First-principles data

1. gas-phase dissociative ionization e⁻ + AsH(NHMe)2 → AsH(NHMe) + NHMe⁺ (rearranged) + 2 e⁻: CCSD(T)//ωB97X-D3(BJ) (remark: not checked against measurements) minimum energy thermochemically required for the reaction at 0 K 8.60 eV
2. bond scission of adsorbed CH3CHC(O)CCHC that gives CH2CHC(O)CCHC* and H* on molybdenum (110): RPBE//rev-vdW-DF2 (remark: not checked against measurements) ΔE_rxn (species adsorbed separately) -0.31 eV
3. Si(111) with OH chemisorbed on all top-layer Si atoms, one per atom, Cl atom (in ClMoO2; bonded to Mo) of the adsorbed product of the step O-H* + MoO2Cl2 → O-MoO2Cl* + HCl, coverage 0.87 per nm²: r²SCAN ΔSCF on r²SCAN+rVV10 geometries (remark: not checked against measurements; an idealized termination; the product may have lower forms) initial-state contribution to the chlorine 2p3/2 chemical shift from chlorine bonded to molybdenum in MoO2Cl2 vapour -0.65 eV
4. amorphous In-Ga-Zn-O (In:Ga:Zn = 4:2:3), Zn atom (bonded to 5 O at 1.94 to 2.20 Å), defect-free, quenched sample 5: LAK on r²SCAN geometries (remark: such values missed their lab check; a learned potential made the glass) ⁶⁷Zn NQCC (C_Q) -21.5 MHz
5. Ge-doped polar orthorhombic ZrO2 (Pca2₁) with Ge on 6.25% of cation sites, (001) film at -3% biaxial strain, one quasi-random Zr30Ge2O64 cell, uniform polarization reversal through the tetragonal structure: HSE06 on r²SCAN+rVV10 geometries theoretical band-gap energy (at the transition state) 5.44 eV
6. the gas-phase dissociation GaMe2(SiMe3) → GaMe(SiMe3) + CH3: B2GP-PLYP-D3(BJ)//ωB97X-D3(BJ) (remark: not checked against measurements) ΔE_diss(0 K) 3.06 eV
7. amorphous In-Ga-Zn oxide (In:Ga:Zn = 2:1:1), In atom (bonded to 5 O; 3.72 Å from the defect) at an O vacancy holding one H (charge -1; as H on metal; the missing O was bonded to 2 Ga and 1 Zn; nearest metals Ga at 1.7 Å, Ga at 1.9 Å, Zn at 2.4 Å, Ga at 2.6 Å and Ga at 3.7 Å): r2SCAN (remark: not checked against measurements; a learned potential made the glass; the structure isn't a minimum in HSE06; metals trap two of the electrons, and in HSE06 such forms are almost never as stable as charge +1; without the cell's charged background, about 0.2 eV higher per unit of positive charge; with the core hole its sign may differ) initial-state indium 1s core-electron binding energy minus its mean value in the film without defects -0.26 eV, initial-state ΔBE(In 1s) vs. the same atom without the defect 0.03 eV
8. methylated amorphous SiO2 (a model of SiOCH), with 2.8 Si-CH3 and 1.4 OH per nm², reaction O-H* + BuCCH → O-(BuCCH·H)* (BuCCH = 1-hexyne), 1.45 nm² cell, gas at 10 Pa: transition-state theory on rev-vdW-DF2//r²SCAN+rVV10 (remark: this method missed its lab check on sticking probabilities; one patch of a glass that a learned potential made; the slab may have a lower form) Ea(from adsorbed state, 250 °C) in the Arrhenius rate law 1.78 eV, decadic logarithm of the rate coefficient in s⁻¹ for reaction out of the adsorbed state at 250 °C -5.2, base-10 logarithm of the reverse rate coefficient in s⁻¹ at 250 °C -12.5, log10 of the reactive sticking coefficient at 250 °C -16.4
9. otherwise H-covered Si(001) with a (2×1) reconstruction, reaction SiH4(g) → SiH3* + H* (dissociative adsorption; SiH3 goes to the Ge atom and H to the Si atom) at the two atoms of one dimer (bare Si and bare Ge), 2.36 nm² cell: r²SCAN+rVV10 transition-state interatomic distance of the Si–Ge bond made in the reaction 2.79 angstrom, transition-state interatomic distance of the H–Si bond made in the reaction 1.59 angstrom, R(Si-H) in the transition-state geometry, bond broken 1.77 angstrom, νi(TS), lower bound 181 cm^-1
10. amorphous InGaZnO4 (cooled at 270 K/ps), O atom (of a hydroxyl; neighbours Zn at 1.95 Å (which has 4 O), Zn at 2.24 Å (5 O), In at 2.25 Å (6 O); H at 0.967 Å; 0.97 Å from the defect) at interstitial H (charge -1; as a hydroxyl; nearest metals Zn at 2.4 Å, Zn at 2.4 Å, In at 2.5 Å, Ga at 2.6 Å and In at 2.6 Å): r2SCAN (remark: such values missed their lab check; a learned potential made the glass; metals trap two of the electrons, and in HSE06 such forms are almost never as stable as charge +1) ¹⁷O quadrupole coupling constant (C_Q) -6.27 MHz, electric-field-gradient (EFG) asymmetry η 0.29
11. exchange reaction Si(OH)3(OGe(OH)3) + H3PO4 → P(O)(OH)2(OGe(OH)3) + Si(OH)4 in aqueous medium, undissociated molecules at 1 mol/L in pure water, no explicit solvent: ωB97M-V/C-PCM//B3LYP-D4 (remark: checked against only a few measurements) reaction free energy at 25 °C 7.5 kJ mol⁻¹
12. reaction Al(CH3)* + H* → Al* + CH4* on Al-terminated θ-CuAl2(001): harmonic transition-state theory on optB88-vdW//rev-vdW-DF2 (remark: the same calculation in rev-vdW-DF2 missed its lab check on barriers; a lower minimum lies just before the saddle) log₁₀(k1/s⁻¹), forward step, per site with θ = 1 for each adsorbed reactant, T = 200 °C -3.3, log₁₀(k1/s⁻¹), forward step, per site with θ = 1 for each adsorbed reactant, T = 300 °C -0.6, log₁₀(k1/s⁻¹), forward step, per site with θ = 1 for each adsorbed reactant, T = 400 °C 1.3
13. gaseous SnF2(NH2)2, name: diamidodifluorotin: ωB97M-V//ωB97X-D3(BJ) N 2p contribution to the orbital from which the electron is removed in vertical ionisation 89 %, F 2p contribution to the orbital from which the electron is removed in vertical ionisation 5 %, RMS radius of the orbital vacated by vertical ionization 1.6 angstrom
14. orthorhombic nickel monosilicide (NiSi) (No. 59), (101) top surface, current along [010], single crystal with fully diffuse surfaces, with the a axis shorter than b: r²SCAN + a Boltzmann size-effect model (remark: not checked against measurements; its bulk resistivity comes from a calculation that missed its lab check) thin-film resistivity at 295 K and 5 nm thickness 26.9 μΩ·cm, thin-film resistivity at 295 K and 10 nm thickness 18.9 μΩ·cm, thin-film resistivity at 295 K and 20 nm thickness 14.6 μΩ·cm
15. the reaction SiOCH(CH3)2* → CH3CH(CH3)O* + Si* on Si-terminated C54-TiSi2(111): rev-vdW-DF2 (remark: this method missed its lab check) activation energy from the adsorbed reactant 0.86 eV
16. amorphous In-Zn oxide (In:Zn = 1:2), Zn atom (bonded to 4 O and 1 H; to 5 O without the defect; 1.98 Å from the defect) at an O vacancy holding one H (charge -1; as H on metal; the missing O was bonded to 1 In and 2 Zn; nearest metals Zn at 1.8 Å, Zn at 2.0 Å, In at 2.2 Å, In at 3.2 Å and Zn at 3.3 Å): LAK on r²SCAN geometries (remark: such values missed their lab check; a learned potential made the glass; it may ionize in a larger cell; metals trap two of the electrons, and in HSE06 such forms are almost never as stable as charge +1) ⁶⁷Zn NQCC (C_Q) -10.2 MHz